{"compound": "(01-15)-oriented eitelite Na2Mg(CO3)2 surface", "system": "top layer O, then O and O, from the bulk band edges", "method": "r2SCAN", "valence band maximum below the vacuum level [eV]": 6.40}
{"compound": "strontium aluminum selenide (SrAl2Se4)", "space_group": "Cccm, #66", "system": "Si incorporated on the Al sublattice", "method": "r²SCAN+rVV10 with HSE06 band edges", "remark": "further charges may be stable", "unpaired-spin count for q = +1": 0.00, "unpaired-spin count for q = 0": 1, "unpaired-spin count for q = -1": 0.00, "unpaired-spin count for q = -3": 0.00}
{"compound": "Ba3BiO", "space_group": "Pm-3m", "system": "(110) surface, ending in half a plane of Ba over BaBiO", "method": "r²SCAN+rVV10", "E_vac − E_F [eV]": 2.56}
{"compound": "yttrium manganese germanide (YMnGe)", "space_group": "Pnma, #62", "system": "(100) surface, top layer Y, then Mn", "method": "r2SCAN", "perpendicular relaxation of the outermost yttrium atoms away from the slab's central plane [Å]": -0.16}
{"compound": "aluminum orthovanadate (AlVO4)", "space_group": "I-4, #82", "system": "N incorporated on the O sublattice", "method": "r²SCAN with HSE06 band edges", "E_ZPL (hole capture, initial charge -1) [eV]": 2.95, "lattice relaxation energy for hole capture by the -1 charge state [eV]": 0.98, "mean energy of the phonons coupled to hole capture by a centre of charge -1 [meV]": 93, "lower-bound Huang-Rhys factor for capture of a hole by the defect with charge -1": 10.5, "crossing-point barrier for nonradiative multiphonon hole capture by the center in charge state -1 [eV]": 0.99, "peak photon energy emitted if hole capture by the -1 charge state is radiative [eV]": 1.97}
{"compound": "ZnWN2", "space_group": "P63mc", "system": "W and Zn on each other's sites, charge: 0", "method": "r2SCAN", "formation energy of a close antisite pair [eV]": 6.21}
{"compound": "ordered CdSe0.5S0.5", "space_group": "I-42d, #122", "system": "neutral Cd vacancy, Cd-rich", "method": "r²SCAN+rVV10", "change in net magnetic moment [μB]": 0.0}
{"compound": "(010)-oriented intermetallic ScVPt2Sn2 surface", "space_group": "Pmn21, #31", "system": "top layer ScSn, then Pt", "method": "r2SCAN", "surface formation energy [J/m2]": 1.51}
{"compound": "polar orthorhombic zirconium oxide", "system": "B incorporated on the O sublattice, site 4a at 0.23 0.96 0.75, in the growth that favours it most", "method": "r²SCAN with HSE06 band edges", "remark": "further charges may be stable", "formation energy in the +3 charge state with the Fermi level at the valence band maximum [eV]": -6.58, "formation energy in the +2 charge state with the Fermi level at the valence band maximum [eV]": -2.68, "formation energy in the +1 charge state with the Fermi level at the valence band maximum [eV]": 1.00, "formation energy in the -1 charge state with the Fermi level at the valence band maximum [eV]": 9.49, "formation energy in the -2 charge state with the Fermi level at the valence band maximum [eV]": 13.66, "formation energy in the -3 charge state with the Fermi level at the valence band maximum [eV]": 17.76}
{"compound": "Er2Te5O13", "space_group": "P-1", "method": "HSE06", "remark": "4f levels left out", "theoretical monolayer bandgap E_g [eV]": 4.35}
{"compound": "wurtzite-stannite Cu2ZnGeS4", "space_group": "Pmn21", "system": "Sb on Ge's site", "method": "r²SCAN with HSE06 band edges", "full width at half maximum of the emission band at 300 K for electron capture at charge +1 [eV]": 0.31}
{"compound": "C10H6N2O4", "space_group": "P-1", "system": "C vacancy, site 2i at 0.06 0.34 0.18, in equilibrium with the phases into which the crystal would decompose", "method": "r²SCAN+rVV10 with HSE06 band edges", "defect formation energy at mid-gap [eV]": 0.09}
{"compound": "VO(PO4)", "space_group": "P4/n", "system": "O vacancy, site 2c at 0.25 0.25 0.75", "method": "DD-RSH-CAM", "remark": "further charges may be stable", "transition level ε(2+/+) measured from the VBM [eV]": 0.66, "transition level ε(2+/+) measured down from the CBM [eV]": 4.09, "transition level ε(+/0) measured from the VBM [eV]": 3.71, "transition level ε(+/0) measured down from the CBM [eV]": 1.04}
{"compound": "diamond cubic elemental silicon", "space_group": "Fd-3m, #227", "system": "As–Cl complex (As_Si–Cl_i)", "method": "r2SCAN", "transition level ε(2+/0) measured from the VBM [eV]": 0.24}
{"compound": "La4ZnIn3", "space_group": "P4/mmm", "system": "(100) surface, ending in ZnIn (out of ZnIn3) over 4 La", "method": "r2SCAN", "E_vac − E_F [eV]": 3.51}
{"compound": "CaBi2HfO6", "space_group": "R3", "system": "La on Ca's site", "method": "r²SCAN with HSE06 band edges", "transition level ε(+/-) measured from the VBM [eV]": 3.12, "transition level ε(+/-) measured down from the CBM [eV]": 1.17}